Simulation summary

Hf2TiCN2 in P3m1; PW91; density of states within about 0.2 eV of the Fermi level 0.308 states/eV per atom
Co7 Ge7 Pt1 Si1 in #8; r2SCAN; energy of formation -0.2 eV/atom
MnO in R-3m; WC+U; theoretical band gap 1.7 eV; vs experimental value: MnO (Fm-3m): band gap 3.6 eV (298 K)
LiAc4HgGe2 in R-3m; PET-MAD-S 1.6 (machine-learned potential); volume 30 Å³/atom
alarsite (aluminum arsenate), +1.5% equibiaxial strain in (0001); PBE0@PBE; theoretical smallest direct gap 6.808 eV
rubidium hydroxide (RbOH) in #63, +2% (001) biaxial strain, out-of-plane dimension fixed; revPBE (remark: doubtful: it relaxed to a cell whose proportions differ from the given one's by over 8%; without LO-TO splitting); top optical phonon 3603 cm-1
Co12 Ta1 Ti1 W2 in #38; PBEsol; theoretical band gap 0.0 eV
Ag1 Cu1 Ti2 in #99, under +3.38% shear between [001] and [100]; PBEsol; mean distance to the nearest neighbour 2.630 Å; shortest distance from Ag to its first shell of neighbours 2.639 Å; longest distance from Ag to its first shell of neighbours 3.241 Å